r2SCAN ΔSCF on r2SCAN+rVV10 geometries gives a surface Ru atom (bonded to 6 Al and 4 Ru, and to O of the adsorbate; 0.2 Å above the adsorbate-free surface's top heavy atom; one of 2 alike) beside intact adsorbed O2 on clean RuAl(110) surface (at a coverage of 1.00/nm²) (remark: its lab check passed, but had no case like this; at best metastable, as a reacted form is lower) a ΔBE(Ru 3d5/2) vs. the substrate peak of 0.62 eV, a Ru 3d5/2 CLS in the initial-state approximation, relative to the substrate peak of 0.72 eV and a final-state relaxation term in BE(Ru 3d5/2) − BE(substrate Ru 3d5/2) of -0.10 eV.